Computed values

the dissociation of adsorbed HCHO into adsorbed HCO and H on CO-precovered Mo(110) (12.5 CO per nm²) (A = 1.12 nm²) was studied in harmonic transition-state theory on optB88-vdW//rev-vdW-DF2 (remark: the same calculation in rev-vdW-DF2 missed its lab check on clean surfaces' barriers; the barrier may be too high, as the path starts above the reactants' lowest state), where its log10(k_1/s⁻¹), forward step, T = 200 °C equals 7.7, its log10(k_1/s⁻¹), forward step, T = 300 °C equals 8.7, its log10(k_1/s⁻¹), forward step, T = 400 °C equals 9.4 and its log10 of the reverse rate constant in s⁻¹ at 300 °C, per site at unit coverages equals 6.7.
the reaction Pt(CH2)(CH3)(cod)* → Pt(CH3)(cod)* + CH2* on Pt(111) (cod: 1,5-cyclooctadiene) was studied in harmonic transition-state theory on optB88-vdW//rev-vdW-DF2 (remark: the same calculation in rev-vdW-DF2 missed its lab check on barriers; an adsorbate's ring lies on the surface, and has nearly left its metal), where its log10(k_1/s⁻¹), forward step, T = 200 °C equals 9.5, its log10(k_1/s⁻¹), forward step, T = 300 °C equals 10.2 and its log10(k_1/s⁻¹), forward step, T = 400 °C equals 10.7.
Within harmonic transition-state theory on rev-vdW-DF2, OH* → H* + O* on O-precovered Ir(211) (9.1 O atoms/nm²) (A = 1.09 nm²) (remark: this method missed its lab check on clean surfaces' barriers; the layer rearranges into a higher form than its reference, and a lower one may exist; the layer has a lower arrangement that the search missed; the search may have missed a lower arrangement of the layer) is found to have a log10(k_1/s⁻¹), forward step, T = 200 °C of 1.2, a log10(k_1/s⁻¹), forward step, T = 300 °C of 3.2 and a log10(k_1/s⁻¹), forward step, T = 400 °C of 4.7.
Within harmonic transition-state theory on rev-vdW-DF2, RhCl₃* → RhCl₂* + Cl* on Rh(111) precovered with 11.9 H/nm² (A = 1.01 nm²) (remark: this method missed its lab check on clean surfaces' barriers; may be too fast, as any rise to the separated fragments isn't counted) is found to have a log10(k_1/s⁻¹), forward step, T = 200 °C of 9.8, a log10(k_1/s⁻¹), forward step, T = 300 °C of 10.3, a log10(k_1/s⁻¹), forward step, T = 400 °C of 10.7 and a log10 of the reactive sticking coefficient at 300 °C, neglecting site blocking by the layer of 0.0.
CCHCHCC* → CCHCHC* + C* on Al/Ru-terminated RuAl(110) was studied in harmonic transition-state theory on optB88-vdW//rev-vdW-DF2 (remark: the same calculation in rev-vdW-DF2 missed its lab check on barriers), where its log10(k_1/s⁻¹), forward step, T = 200 °C equals -0.6, its log10(k_1/s⁻¹), forward step, T = 300 °C equals 1.8, its log10(k_1/s⁻¹), forward step, T = 400 °C equals 3.5 and its log10 of the reverse rate constant in s⁻¹ at 300 °C, per site at unit coverages equals 0.1.
Within harmonic transition-state theory on optB88-vdW//rev-vdW-DF2, SiH₃Cl(a) → SiH₃(a) + Cl(a) on Si-terminated t-MoSi₂(112) predosed to a coverage of 16.9 F atoms/nm² (A = 1.24 nm²) (remark: the same calculation in rev-vdW-DF2 missed its lab check on clean surfaces' barriers; the surface itself rearranges; the layer has a lower arrangement that the search missed; may include a further rebuilding of the surface) is found to have a log10(k_1/s⁻¹), forward step, T = 200 °C of -19.2, a log10(k_1/s⁻¹), forward step, T = 300 °C of -13.9 and a log10(k_1/s⁻¹), forward step, T = 400 °C of -10.2.
Within harmonic transition-state theory on optB88-vdW//rev-vdW-DF2, Cl loss from Ti(CH₃)Cl₃* to form Ti(CH₃)Cl₂* and Cl* on the Si-terminated (111) facet of C54-type TiSi₂ already bearing 5.9 I adatoms per nm² (A = 1.36 nm²) (remark: the same calculation in rev-vdW-DF2 missed its lab check on clean surfaces' barriers; an adsorbed state may be short-lived; the layer has a lower arrangement that the search missed; may be too fast, as any rise to the separated fragments isn't counted) is found to have a log10(k_1/s⁻¹), forward step, T = 200 °C of 7.5, a log10(k_1/s⁻¹), forward step, T = 300 °C of 8.2 and a log10(k_1/s⁻¹), forward step, T = 400 °C of 8.7.
loss of one Cl atom from adsorbed Al(CH₃)₃Cl to the surface, forming Al(CH₃)₃* and Cl*, on Al-terminated CuAl₂(001) (θ phase) was studied in harmonic transition-state theory on optB88-vdW//rev-vdW-DF2 (remark: the same calculation in rev-vdW-DF2 missed its lab check on barriers), where its log10(k_1/s⁻¹), forward step, T = 200 °C equals 6.2, its log10(k_1/s⁻¹), forward step, T = 300 °C equals 7.1, its log10(k_1/s⁻¹), forward step, T = 400 °C equals 7.7 and its log10 of the reverse rate constant in s⁻¹ at 300 °C, per site at unit coverages equals 5.6.
Within harmonic transition-state theory on optB88-vdW//rev-vdW-DF2, the CH₄* → CH₃* + H* elementary reaction on Si-terminated CoSi₂ ((111) facet) with a CH₃ precoverage of 5.4 per nm² (A = 1.12 nm²) (remark: the same calculation in rev-vdW-DF2 missed its lab check on clean surfaces' barriers; the surface itself rearranges) is found to have a log10(k_1/s⁻¹), forward step, T = 200 °C of -4.3, a log10(k_1/s⁻¹), forward step, T = 300 °C of -1.8, a log10(k_1/s⁻¹), forward step, T = 400 °C of 0.0 and a log10 of the reactive sticking coefficient at 300 °C, neglecting site blocking by the layer of -12.8.
Within harmonic transition-state theory on RPBE//rev-vdW-DF2, the step Al(CH₃)₂Cl* → Al(CH₃)₂* + Cl* on Cl-precovered NiAl(110) (Al/Ni termination, 7.5 Cl nm⁻²) (A = 0.94 nm²) (remark: the layer rearranges into a higher form than its reference, and a lower one may exist; an adsorbed state may be short-lived; no saddle was found on the path; may be too fast, as any rise to the separated fragments isn't counted; the reactant is unbound in this method, so this means little) is found to have a log10(k_1/s⁻¹), forward step, T = 200 °C of 2.2, a log10(k_1/s⁻¹), forward step, T = 300 °C of 4.2 and a log10(k_1/s⁻¹), forward step, T = 400 °C of 5.6.
Within harmonic transition-state theory on optB88-vdW//rev-vdW-DF2, the dissociation of adsorbed CH₃CH₂I into adsorbed C₂H₅ and I on PF₃-precovered Ru(0001) (2.9 PF₃ per nm²) (A = 1.02 nm²) (remark: the same calculation in rev-vdW-DF2 missed its lab check on clean surfaces' barriers) is found to have a log10(k_1/s⁻¹), forward step, T = 200 °C of 7.6, a log10(k_1/s⁻¹), forward step, T = 300 °C of 8.4, a log10(k_1/s⁻¹), forward step, T = 400 °C of 9.0 and a log10 of the reverse rate constant in s⁻¹ at 300 °C, per site at unit coverages of -3.7.
Within harmonic transition-state theory on optB88-vdW//rev-vdW-DF2, the reaction HfBr4* → HfBr3* + Br* on Hf/N-terminated HfN(100) (remark: the same calculation in rev-vdW-DF2 missed its lab check on barriers) is found to have a log10(k_1/s⁻¹), forward step, T = 200 °C of 3.0, a log10(k_1/s⁻¹), forward step, T = 300 °C of 4.7, a log10(k_1/s⁻¹), forward step, T = 400 °C of 5.9, a log10 of the reverse rate constant in s⁻¹ at 300 °C, per site at unit coverages of 9.3 and a log10 of the fraction of gas-phase collisions with the surface that lead to reaction at 300 °C of 0.0.
Within harmonic transition-state theory on rev-vdW-DF2, IrCl(CO)₃(ads) → Ir(CO)₃(ads) + Cl(ads) on Si-terminated IrSi(011), axes b < a < c, at an I precoverage of 7.6 nm⁻² (A = 1.57 nm²) (remark: this method missed its lab check on clean surfaces' barriers; the saddle has no imaginary mode on a rigid slab; the layer rearranges into a higher form than its reference, and a lower one may exist; may be too fast, as any rise to the separated fragments isn't counted) is found to have a log10(k_1/s⁻¹), forward step, T = 200 °C of -12.9, a log10(k_1/s⁻¹), forward step, T = 300 °C of -8.9, a log10(k_1/s⁻¹), forward step, T = 400 °C of -6.0 and a log10 of the reactive sticking coefficient at 300 °C, neglecting site blocking by the layer of -21.4.
the surface step Al(C₂H₅)₃(ads) → Al(C₂H₅)₂(ads) + C₂H₅(ads) on Al/Ir-terminated IrAl(110) with a preadsorbed CH₂CHCH₂ coverage of 2.9 nm⁻² (A = 1.02 nm²) was studied in harmonic transition-state theory on optB88-vdW//rev-vdW-DF2 (remark: the same calculation in rev-vdW-DF2 missed its lab check on clean surfaces' barriers; an adsorbed state may be short-lived; it may split as it lands; the barrier may be too high, as the path starts above the reactants' lowest state; the layer rearranges into a higher form than its reference, and a lower one may exist; no saddle was found on the path; may be too fast, as any rise to the separated fragments isn't counted), where its log10(k_1/s⁻¹), forward step, T = 200 °C equals -1.7, its log10(k_1/s⁻¹), forward step, T = 300 °C equals 0.7 and its log10(k_1/s⁻¹), forward step, T = 400 °C equals 2.5.
SiH₃CH₃* → CH₃* + SiH₃* on acac-precovered (1.9 nm⁻²) Ni/Si-terminated NiSi(111) (1.54 nm² cell, acac: acetylacetonate) was studied in harmonic transition-state theory on RPBE//rev-vdW-DF2 (remark: only an estimate, as no saddle converged; the reactant is unbound in this method, so this means little), where its log10(k_1/s⁻¹), forward step, T = 200 °C equals -6.8, its log10(k_1/s⁻¹), forward step, T = 300 °C equals -3.7 and its log10(k_1/s⁻¹), forward step, T = 400 °C equals -1.6.
Within harmonic transition-state theory on optB88-vdW//rev-vdW-DF2, the reaction Cu(hfac)2* → Cu(hfac)* + hfac* on Al/Cu-terminated η2-CuAl(001) (axes b < c < a) (hfac: hexafluoroacetylacetonate) (remark: the same calculation in rev-vdW-DF2 missed its lab check on barriers; it probably has a faster way to split; an earlier saddle may be higher) is found to have a log10(k_1/s⁻¹), forward step, T = 200 °C of 10.7, a log10(k_1/s⁻¹), forward step, T = 300 °C of 11.1, a log10(k_1/s⁻¹), forward step, T = 400 °C of 11.3, a log10 of the reverse rate constant in s⁻¹ at 300 °C, per site at unit coverages of -1.9 and a log10 of the fraction of gas-phase collisions with the surface that lead to reaction at 300 °C of 0.0.